At the HSE06 level, migration of the Mo interstitial in Si (path: the lowest for long-range travel, charge 0) (remark: a change of spin could lower the barrier) shows a migration energy of 2.19 eV. According to PBEsol on r²SCAN geometries, Au migration by the interstitial mechanism in CoSi2 [Fm-3m] (remark: not checked against measurements; a lower, disordered structure isn't counted) has a migration energy for three-dimensional diffusion of 3.11 eV and a formation energy of the highest transition state for Au migration, referenced to bulk Au of 4.38 eV. At the PBEsol level, Ge migration by the interstitial mechanism in CuAu-I ordered InGaAs2 [P-4m2] (an ordered alloy, path: the lowest for long-range travel within one plane, charge +2) (remark: not checked against measurements) shows a migration energy of 1.15 eV. According to r2SCAN, diffusion of the Mo vacancy along the (211) twin boundary in C11b MoSi2 (remark: not checked against measurements) has a migration energy barrier in the [1-20] direction of 3.33 eV, a migration energy barrier in the [21-5] direction of 3.33 eV, a minimum migration barrier over directions, relative to the bulk value of -2.57 eV and a migration barrier in the easiest direction minus the bulk's, plus the segregation energy of -3.27 eV. At the PBEsol level, the Al adatom on Al-terminated CsCl-type RuAl(111) (ideal cut, lowest-energy termination) (remark: the same calculation in r2SCAN missed its lab check on pure metals' adatoms; this ideal face wouldn't be stable in equilibrium; uses lower magnetic states in which it wasn't relaxed) shows a migration energy of 0.87 eV. At the optB86b-vdW on r²SCAN geometries level, W diffusion via vacancies in Os [P6_3/mmc] (replacing osmium, with an osmium-site vacancy as its partner) (remark: not checked against measurements) shows an E_m in the (001) plane of 3.10 eV, an E_m (3D), upper bound of 3.22 eV, an energy of the highest solute–vacancy exchange transition state above the lowest-energy solute–vacancy pair of 2.41 eV and a binding energy of the solute–vacancy pair (positive values mean binding) of 0.00 eV. According to RPBE, Pd-Si divacancy in PdSi [Pnma] (remark: the same calculation in r2SCAN missed its lab check on diffusion in compounds; a lower path may exist) has an E_m (∥ a) of 0.84 eV, an activation energy for diffusion along a (formation + migration), stoichiometric crystal at 300 °C of 2.20 eV, a migration energy along the b axis of 0.75 eV, a total diffusion barrier along the b axis including defect formation, at stoichiometry and 300 °C of 2.11 eV, a migration energy along the c axis of 0.84 eV and an activation energy for diffusion along c (formation + migration), stoichiometric crystal at 300 °C of 2.20 eV. At the r2SCAN level, Ga migration by the vacancy mechanism in NiAl [Pm-3m] (on Ni's site, paired with a vacancy of Ni) (remark: not checked against measurements; an upper bound; activation energies built on it missed their lab check) shows a migration energy for three-dimensional diffusion of 2.89 eV and an energy of the highest solute–vacancy exchange transition state above the lowest-energy solute–vacancy pair of 1.19 eV. At the HSE06 level, migration of the Be interstitial in monoclinic HfO2 (path: the lowest for long-range travel along one line, charge +2) (remark: not checked against measurements) shows a migration energy of 0.60 eV. At the rev-vdW-DF2 level, diffusion of the Ti self-interstitial along the coincidence interface of C54 TiSi2(001) with two sheets of graphene (matched at 1:4 surface cells, rotated by 0.1°, graphene strained by -2.8% and -3.4%, with a the shortest axis and c the longest) (remark: the same calculation in r2SCAN missed its lab check; an idealized interface; the defect's lowest form includes an antisite, and might come apart) shows a migration energy barrier in the [110] direction of 2.53 eV and an in-plane hopping barrier perpendicular to [110] of 2.37 eV. At the RPBE on r²SCAN geometries level, Ag diffusion via vacancies in TaC [Fm-3m] (replacing carbon, with a carbon-site vacancy as its partner) (remark: not checked against measurements; activation energies built on it missed their lab check) shows a migration energy for three-dimensional diffusion of 3.09 eV and an energy of the highest solute–vacancy exchange transition state above the lowest-energy solute–vacancy pair of 2.92 eV. According to PBEsol, N migration by the vacancy mechanism in α-quartz GeO2 [P3121] (path: the lowest for long-range travel, on O's site, paired with a vacancy of O, charge -1) (remark: not checked against measurements) has a migration energy of 2.91 eV.